crystal & symmetry & case & theory & remark & result \\
\hline
tin platinum sulfide (SnPtS4) & P2/m & - & r2SCAN & - & hole eff. mass (directional harmonic avg.) 0.510 m_e \\
strontium aluminum titanium oxide (SrAl2TiO6) & R32 & - & rSCAN & - & hole eff. mass (directional harmonic avg.) 1.334 m_e \\
wurtzite boron nitride & - & [1-100] axis strained uniaxially by -2.4% & GFN1-xTB (tight binding) & - & hole eff. mass (directional harmonic avg.) 0.997 m_e; strain-induced change in total energy 9.566 meV atom⁻¹; uniaxial stress σ (positive in tension) -21.86 GPa \\
Sc3InN4 & P-43m & -0.5% biaxial strain in the (111) plane & rev-vdW-DF2 & doubtful & hole eff. mass (directional harmonic avg.) 3.551 m_e \\
HfO8SiSn2 & Pmmm & (001) in-plane biaxial strain of +2%, no out-of-plane cell relaxation & PBE & - & hole eff. mass (directional harmonic avg.) 2.179 m_e \\
3R-MoSSe & - & [11-20] axis strained uniaxially by +1% & r2SCAN & - & hole eff. mass (directional harmonic avg.) 0.706 m_e \\
AuAlTi2O6 & Pmm2 & at 5 GPa & PBEsol & doubtful & hole eff. mass (directional harmonic avg.) 3.399 m_e \\
MgTe & P63mc & - & revPBE+D3 & - & hole eff. mass (directional harmonic avg.) 0.485 m_e \\
Mg4Se3Te & P3m1 & - & PBEsol & - & hole eff. mass (directional harmonic avg.) 0.498 m_e; G_VRH 13.39 GPa; E_VRH 36.48 GPa; C11 64.28 GPa; C12 37.41 GPa \\
GeO8SiSn2 & P2/m & biaxial ε∥ = +1.5%, (001) plane & revPBE+D3(BJ) & - & hole eff. mass (directional harmonic avg.) 1.975 m_e; strain-induced change in total energy 4.338 meV atom⁻¹; average in-plane normal stress (+ tensile, − compressive) 4.425 GPa \\
magnesium aluminate & R3m & - & LAK & - & hole eff. mass (directional harmonic avg.) 2.079 m_e \\
Tl3TaSe4 & I-43m & - & revTPSS & - & hole eff. mass (directional harmonic avg.) 0.754 m_e \\